[r2SCAN] LiPaPN (space group P4/nmm): Vzz at the Li nucleus = -0.06 ×10²¹ V/m², EFG asymmetry (Li) = 0.00, magnitude of CQ(Li) = 0.058 MHz, highest Li NQR frequency = 0.029 MHz, Vzz at the P nucleus = 0.069 ×10²¹ V/m², EFG asymmetry (P) = 0.00